We ran anisotropic Eliashberg theory in PBEsol on ScBeB2 (Cmcm) and found that its superconducting temperature by anisotropic Eliashberg theory is 0.0 K. When TaNb<sub>3</sub>C<sub>4</sub> (Pm-3m, no. 221) is calculated with anisotropic Eliashberg theory in PBEsol, the superconducting temperature by anisotropic Eliashberg theory is 10.4 K. We ran anisotropic Eliashberg theory in PBEsol on LiInGa2 (P4/mmm) and found that its superconducting temperature by anisotropic Eliashberg theory is 4.5 K. We ran anisotropic Eliashberg theory in PBEsol on Nb<sub>2</sub>B<sub>2</sub>C (R-3m, no. 166) and found that its superconducting temperature by anisotropic Eliashberg theory is 13.5 K. When Ti<sub>6</sub>PtPb (Pm-3, no. 200) is calculated with anisotropic Eliashberg theory in PBEsol, the superconducting temperature by anisotropic Eliashberg theory is 6.6 K. When BiSnSe<sub>3</sub> (P2<sub>1</sub>/m, no. 11) is calculated with anisotropic Eliashberg theory in PBEsol, the superconducting temperature by anisotropic Eliashberg theory is 2.6 K.